First-principles data

We ran r2SCAN+rVV10 on a free-standing (100) film of 6 cation layers cut from polar orthorhombic (Pca21) ZrO2 (polar axis c, with 2 H2O taken up on each face per 26 Å² cell) (remark: this method missed its lab check; the bare film is only metastable) and found that its adsorption energy per H2O relative to the bare film (negative if favorable) is -1.490 eV. We ran LDA on r2SCAN+rVV10 geometries on an unsupported 8-cation-layer (101) slab cleaved from ferroelectric o-HfO2 (Pca21) (c-axis polarization, 1 × (−3 O, +2 N) per face per 36 Å² cell, faces named after the as-cut polarization) (remark: not checked against measurements; the film left that phase as it relaxed, and what it became depends on the search; the bare film is only metastable) and found that its formation energy from the clean slab per 2 N substituted for 3 O (NH3 consumed, H2O released, negative if exothermic) is 4.029 eV. When an unsupported 8-cation-layer (001) slab cleaved from ferroelectric o-Hf0.5Zr0.5O2 (Pca21) (polar c axis, layer-by-layer Hf/Zr ordering, coverage of 2 H2O on each face with 1 H⁺ relocated from the positive to the negative face, both per 26 Å²) is calculated with PBEsol on r2SCAN+rVV10 geometries (remark: not checked against measurements; rough, as the bare film leaves this phase), the total adsorption energy E_ads of H2O per cell, referenced to the clean film (negative = exothermic) is -5.563 eV.